Relaxed structures from a DFT study of interstitial O in a stack of monoclinic HfO2(010) between TiN(001) electrodes with 3.7 more O per nm²

They can include metastable forms and reference structures, such as a clean host or a free molecule. Learned potentials proposed many of the starting structures, and made any amorphous part.

A periodic cell (Hf56N60O121Ti60), relaxed in HSE06:
297
Lattice="10.59 0 0 3.6134 10.0883 0 -0.6001 1.0899 30.2853" pbc="T T T"
Ti 6.749 0.861 0.01
Ti 4.918 3.258 0.011
N 8.729 0.367 0.103
N 4.655 1.224 0.137
N 11.124 2.068 0.129
N 7.003 2.895 0.134
N 2.923 3.753 0.112
N 11.776 6.228 0.104
N 7.639 7.102 0.119
N 3.503 7.979 0.093
N 5.885 9.666 0.135
N 9.383 4.551 0.16
N 5.283 5.45 0.182
N 9.999 8.753 0.165
N 6.704 0.799 2.115
N 2.586 1.644 2.109
N 9.071 2.479 2.109
N 4.952 3.32 2.117
N 11.447 4.159 2.111
N 7.322 5.002 2.143
N 3.219 5.858 2.111
N 9.693 6.66 2.113
N 5.581 7.548 2.103
N 12.051 8.349 2.105
N 7.952 9.204 2.143
N 3.824 10.054 2.101
Ti 8.763 0.363 2.195
Ti 4.646 1.202 2.21
Ti 11.12 2.066 2.191
Ti 7.016 2.916 2.211
Ti 2.892 3.755 2.199
Ti 9.391 4.573 2.214
Ti 5.274 5.446 2.217
Ti 11.758 6.241 2.212
Ti 7.636 7.104 2.213
Ti 3.512 7.97 2.201
Ti 10.003 8.76 2.214
Ti 5.878 9.636 2.203
Ti 9.07 2.467 4.24
Ti 4.953 3.314 4.244
Ti 3.225 5.846 4.249
Ti 5.588 7.539 4.237
Ti 12.045 8.376 4.241
N 8.755 0.378 4.265
Ti 6.7 0.795 4.257
N 4.644 1.219 4.266
Ti 2.59 1.644 4.261
N 11.123 2.059 4.263
N 7.013 2.897 4.271
N 2.902 3.746 4.258
Ti 11.443 4.15 4.27
N 9.38 4.574 4.272
Ti 7.316 4.987 4.274
N 5.27 5.426 4.272
N 11.745 6.263 4.266
Ti 9.675 6.678 4.257
N 7.632 7.101 4.264
N 3.521 7.952 4.257
N 9.998 8.782 4.273
Ti 7.949 9.214 4.277
N 5.889 9.629 4.259
Ti 3.831 10.059 4.262
Ti 8.763 0.374 6.333
Ti 4.644 1.236 6.318
Ti 11.112 2.076 6.33
Ti 7.03 2.899 6.326
Ti 2.894 3.776 6.316
Ti 9.393 4.555 6.325
Ti 5.263 5.429 6.32
Ti 11.738 6.279 6.314
Ti 7.625 7.078 6.316
Ti 3.506 7.942 6.311
Ti 10.008 8.77 6.327
Ti 5.88 9.604 6.313
N 6.703 0.797 6.409
N 2.584 1.638 6.41
N 9.079 2.473 6.403
N 4.949 3.324 6.378
N 11.441 4.175 6.415
N 7.321 4.983 6.417
N 3.207 5.863 6.404
N 9.683 6.668 6.41
N 5.577 7.526 6.375
N 12.044 8.366 6.4
N 7.948 9.208 6.407
N 3.83 10.044 6.403
N 7.616 7.077 8.349
N 3.51 7.967 8.345
N 8.76 0.371 8.388
N 4.636 1.217 8.394
N 0.563 2.064 8.402
N 7.021 2.871 8.373
N 2.902 3.774 8.36
N 9.407 4.544 8.427
N 5.265 5.433 8.41
N 11.716 6.296 8.423
N 9.974 8.776 8.4
N 5.892 9.635 8.385
Ti 2.536 1.569 8.519
Ti 7.991 9.264 8.541
Ti 6.749 0.883 8.559
Ti 4.832 3.344 8.601
Ti 11.519 4.26 8.6
Ti 7.285 4.89 8.601
Ti 3.243 5.974 8.613
Ti 9.606 6.596 8.567
Ti 5.689 7.511 8.625
Ti 3.786 9.939 8.586
Ti 9.197 2.49 8.706
Ti 11.933 8.349 8.697
O 4.794 3.295 10.377
O 3.21 6.383 10.438
O 9.239 6.6 10.419
O 5.749 7.664 10.397
O 7.027 1.019 10.465
O 2.341 1.475 10.503
O 9.508 2.277 10.518
O 1.262 4.262 10.49
O 7.31 4.49 10.45
O 11.61 8.558 10.531
O 8.152 9.317 10.471
O 3.545 9.744 10.474
Hf 0.844 2.51 11.496
Hf 6.321 2.709 11.477
Hf 9.711 8.299 11.465
Hf 4.269 8.112 11.633
Hf 12.385 10.433 11.626
Hf 7.02 10.43 11.879
Hf 2.602 5.287 12.019
Hf 8.075 5.527 12.025
O 5.018 1.423 12.407
O 10.31 1.36 12.663
O 4.13 6.523 12.812
O 9.541 6.757 12.821
O 5.574 9.195 12.816
O 7.665 1.67 12.911
O 6.613 4.122 12.921
O 2.837 9.035 12.924
O 10.901 9.264 12.85
O 1.209 3.947 13.001
O 8.264 9.117 13.023
O 2.291 1.627 13.12
O 3.842 4.094 13.061
O 9.143 4.241 13.095
O 12.149 6.504 13.19
O 6.851 6.616 13.161
Hf 5.308 5.361 14.048
Hf 9.65 10.469 13.983
Hf 10.576 5.418 14.056
Hf 0.615 0.586 14.277
Hf 7.955 3.055 14.518
Hf 2.741 3.169 14.548
Hf 6.999 8.181 14.495
Hf 12.315 8.189 14.473
O 6.008 2.22 14.753
O 9.498 1.781 15.166
O 5.37 7.106 15.193
O 10.685 7.127 15.228
O 1.282 2.041 15.466
O 1.443 4.548 15.54
O 6.738 4.605 15.523
O 3.132 9.462 15.529
O 5.801 9.584 15.544
O 8.46 9.573 15.504
O 11.077 9.658 15.451
O 4.123 4.499 15.585
O 9.381 4.477 15.6
O 3.747 2.024 15.873
O 2.723 7.058 15.852
O 8.006 7.107 15.878
O 7.615 2.367 16.505
Hf 5.5 3.034 16.583
Hf 10.626 3.175 16.606
Hf 4.375 8.178 16.626
Hf 9.678 8.203 16.62
Hf 8.641 0.649 16.915
Hf 7.112 10.473 17.04
Hf 2.713 5.4 17.062
Hf 7.965 5.382 17.059
O 10.397 1.481 17.697
O 9.645 6.488 17.748
O 5.262 1.383 17.756
O 4.352 6.487 17.777
O 10.95 9.111 18.032
O 1.258 4.046 18.077
O 5.66 9.091 18.084
O 3.906 4.015 18.198
O 9.21 4.039 18.215
O 6.545 4.075 18.159
O 3.034 9.093 18.156
O 8.298 9.068 18.157
O 2.52 1.453 18.471
O 1.718 6.487 18.499
O 7.004 6.492 18.5
O 7.957 1.317 18.761
Hf 4.399 10.471 19.149
Hf 5.301 5.405 19.208
Hf 10.601 5.435 19.202
Hf 9.772 10.448 19.246
Hf 7.901 3.147 19.649
Hf 2.601 3.152 19.62
Hf 7.028 8.198 19.617
Hf 12.343 8.241 19.572
O 0.844 2.104 20.302
O 6.151 2.103 20.349
O 5.343 7.131 20.348
O 10.618 7.15 20.312
O 4.024 4.548 20.705
O 9.33 4.56 20.717
O 3.166 9.617 20.675
O 5.8 9.596 20.733
O 8.462 9.586 20.69
O 1.379 4.532 20.754
O 6.667 4.531 20.805
O 11.112 9.558 20.787
O 3.511 2.096 21.105
O 7.987 7.137 21.095
O 2.689 7.152 21.062
O 8.816 2.142 21.175
Hf 10.539 3.15 21.79
Hf 5.223 3.163 21.801
Hf 4.377 8.211 21.752
Hf 9.687 8.185 21.785
Hf 2.633 5.436 22.199
Hf 7.939 5.443 22.226
Hf 7.073 10.457 22.206
Hf 12.385 10.484 22.223
O -0.111 1.463 22.991
O 5.129 1.489 22.993
O 4.309 6.515 22.964
O 9.62 6.513 22.989
O 1.207 4.01 23.311
O 3.829 4.041 23.321
O 2.994 9.09 23.298
O 5.642 9.061 23.263
O 8.292 9.093 23.284
O 10.951 9.077 23.297
O 6.478 4.034 23.352
O 9.164 4.075 23.363
O 7.799 1.494 23.642
O 1.63 6.495 23.61
O 2.499 1.405 23.704
O 6.95 6.493 23.662
Hf 9.759 10.462 24.333
Hf 5.264 5.443 24.362
Hf 10.598 5.409 24.393
Hf 4.423 10.391 24.38
Hf 2.61 3.106 24.795
Hf 7.925 3.204 24.802
Hf 7.094 8.22 24.814
Hf 12.368 8.177 24.796
O 5.486 7.005 25.667
O 10.777 7.101 25.665
O 6.423 1.925 25.753
O 4.005 4.461 25.797
O 3.239 9.326 25.801
O 8.576 9.518 25.753
O 1.052 1.808 25.857
O 1.357 4.329 25.926
O 9.372 4.571 25.899
O 5.802 9.496 25.875
O 11.187 9.668 25.867
O 2.795 6.807 26.003
O 8.21 7.084 26.048
O 9.033 2.112 26.081
O 6.697 4.435 26.091
O 3.656 2.034 26.3
Hf 9.769 8.341 26.843
Hf 4.26 8.003 26.864
Hf 5.219 3.146 26.963
Hf 10.497 3.145 27.212
Hf 7.913 1.044 27.386
Hf 2.555 5.273 27.376
Hf 8.091 5.572 27.352
Hf 5.961 10.885 27.38
O 9.831 1.272 28.287
O 6.338 2.038 28.323
O 1.693 2.551 28.308
O 8.732 3.804 28.322
O 4.131 4.274 28.343
O 11.23 5.048 28.263
O 11.064 9.369 28.335
O 6.521 6.014 28.425
O 3.066 6.974 28.393
O 9.104 7.231 28.393
O 5.023 9.118 28.361
O 7.522 10.365 28.431
Ti 10.954 5.268 30.136
Ti 6.603 6.11 30.224
Ti 7.47 10.279 30.222
Ti 3.12 11.122 30.16
Ti 1.936 2.656 30.265
Ti 8.511 3.663 30.265
Ti 2.696 7.014 30.273
Ti 9.053 7.658 30.265
Ti 5.023 8.726 30.252
Ti 11.38 9.361 30.25
